Computed values

Calculations on InSbSe3 [Cmc21] (+3% uniaxial strain along [100], other dimensions held) with r2SCAN+D3(BJ) yield a total energy per atom referenced to zero strain of 6.720 meV/atom and a uniaxial stress (+ tensile, − compressive) of 2.593 GPa.

With r2SCAN+D4, we obtain for InGa4PAs4 [R3m] (+0.75% biaxial strain in the (0001) plane) a total energy per atom referenced to zero strain of 1.306 meV/atom and an average in-plane stress (σxx + σyy)/2 (tensile > 0) of 1.192 GPa.

With PBEsol, we obtain for monoclinic ordered Zn0.5Hg0.5Se [Cm] (+2% uniaxial strain along [001]) a total energy per atom referenced to zero strain of 1.717 meV/atom and a uniaxial stress (+ tensile, − compressive) of 1.103 GPa.

With PET-MAD-S 1.6 (machine-learned potential), we obtain for B27 titanium monosilicide (+1.6% biaxial strain in the (100) plane) a total energy per atom referenced to zero strain of 6.622 meV/atom and an average in-plane stress (σxx + σyy)/2 (tensile > 0) of 4.362 GPa.

With rVV10, we obtain for monoclinic ordered In0.5Ga0.5Se0.75Te0.25 [Cm] (+2% biaxial strain in the (100) plane) a total energy per atom referenced to zero strain of 5.402 meV/atom and an average in-plane stress (σxx + σyy)/2 (tensile > 0) of 1.421 GPa.

With r2SCAN, we obtain for tetragonal ordered AgCl0.75Br0.25 [I-42m] (-1.5% uniaxial strain along [001]) a total energy per atom referenced to zero strain of 0.020 meV/atom and a uniaxial stress (+ tensile, − compressive) of -0.015 GPa.

Calculations on trigonal strontium calcium fluoride (SrCa2F6) [P-31m] (+1.6% biaxial strain in the (0001) plane) with WC yield a total energy per atom referenced to zero strain of 1.828 meV/atom and an average in-plane stress (σxx + σyy)/2 (tensile > 0) of 1.110 GPa.

With vdW-DF-cx, we obtain for 3R-tungsten disulphide [R3m] (+2.25% shear strain between [11-20] and [0001]) a total energy per atom referenced to zero strain of 0.623 meV/atom and a τ_shear of 0.491 GPa.

With r2SCAN+D3(BJ)-ATM, we obtain for orthorhombic Ag3PS4 (silver tetrathiophosphate) [Pmn2_1] (+1.5% biaxial strain in the (001) plane, other dimensions held) a total energy per atom referenced to zero strain of 3.736 meV/atom and an average in-plane stress (σxx + σyy)/2 (tensile > 0) of 1.844 GPa.

Calculations on orthorhombic Ba2GeSe4 [Ama2] (-0.8% biaxial strain in the (001) plane) with PET-OMAD-S (machine-learned potential) yield a total energy per atom referenced to zero strain of 0.459 meV/atom and an average in-plane stress (σxx + σyy)/2 (tensile > 0) of -0.297 GPa.

Calculations on stannite copper cadmium tin selenide (-3.6% biaxial strain in the (100) plane) with LDA yield a total energy per atom referenced to zero strain of 13.07 meV/atom and an average in-plane stress (σxx + σyy)/2 (tensile > 0) of -2.526 GPa.

Calculations on rhombohedral Zn3CaBa2O3S3 [R3] (-4.5% biaxial strain in the (0001) plane, other dimensions held) with r2SCAN yield a total energy per atom referenced to zero strain of 46.67 meV/atom and an average in-plane stress (σxx + σyy)/2 (tensile > 0) of -9.263 GPa.

With PBEsol, we obtain for rhombohedral Ta2BaAs2O11 [R-3m] (-1.2% biaxial strain in the (11-20) plane) a total energy per atom referenced to zero strain of 2.048 meV/atom and an average in-plane stress (σxx + σyy)/2 (tensile > 0) of -1.793 GPa.

Calculations on cubic titanium indium nitride (Ti3InN) [Pm-3m] (+2% biaxial strain in the (001) plane, other dimensions held) with r2SCAN yield a total energy per atom referenced to zero strain of 10.01 meV/atom and an average in-plane stress (σxx + σyy)/2 (tensile > 0) of 5.450 GPa.

With PBEsol, we obtain for rock-salt calcium monotelluride (-2.4% biaxial strain in the (001) plane) a total energy per atom referenced to zero strain of 13.02 meV/atom and an average in-plane stress (σxx + σyy)/2 (tensile > 0) of -2.908 GPa.

Calculations on CaAg2GeS4 [I222] (-0.75% uniaxial strain along [100]) with r2SCAN+D3(BJ) yield a total energy per atom referenced to zero strain of 0.223 meV/atom and a uniaxial stress (+ tensile, − compressive) of -0.448 GPa.